First-principles data

compound  space group  system  functional  remark  result  experiment
antiperovskite Fe3MnN  -  uniaxial strain ε = -1% along [110]  WC  -  density of states within about 0.2 eV of the Fermi level 1.433 states/eV per atom; spin polarisation near the Fermi level -14.80 %; largest spin moment on one atom 3.420 μB  -
gold(I) bromide (AuBr)  -  2D sheet  HSE06 hybrid DFT  -  electron affinity 5.34 eV  -
AlInMgO4  R3m, rhombohedral  uniaxial strain ε = +2% along [1-100]  MACE-MPA-0 (machine-learned potential)  -  volume 11.6 Å³/atom  -
Ta2LuYO8  C2, monoclinic  biaxially strained by +2.4% in the (001) plane  r2SCAN meta-GGA  -  volume 12.4 Å³/atom  -
GaAlN2  R3m  -  MACE-MPA-0 (machine-learned potential)  -  volume 11.2 Å³/atom  -
ScBiSb2Se2Te4  -  sheet  DFT-LDA  doubtful  electron affinity 4.90 eV  -
Rb2AgVO4  Cmc21  -  PBE+U  -  magnetic moment 0.00 μB/atom  -
Mg2Cu2SiGeO8  Imm2  +2.4% biaxial strain in the (100) plane  GGA-PBEsol  -  lattice constant a 5.630 Å; lattice constant b 6.075 Å; lattice constant c 8.251 Å; density 4.760 g/cm³; mean distance to the nearest neighbour 1.821 Å; shortest distance from Si to its first shell of neighbours 1.678 Å  -
Pt2In3Al  Cmmm  -  GGA-PBEsol  -  density of states within about 0.4 eV of the Fermi level 0.394 states/eV per atom  -
ZrErC4  Pmmm, orthorhombic  -  PET-OMat-S (machine-learned potential)  -  lowest optical phonon at the zone centre (negative if imaginary) -228.6 cm⁻¹  -
FeVO3  R3, rhombohedral  fixed CrFeO3 cell  revPBE  -  magnetic moment 0.00 μB/atom  unstrained FeVO3 (phase not stated): saturation moment per atom = 0.03 μB (4.2 K, at 11 kG, weak net moment, vibrating coil magnetometer)
Be2CaAs2  P-3m1, trigonal  -  HSE06@PBE  -  calculated smallest direct gap 2.262 eV  -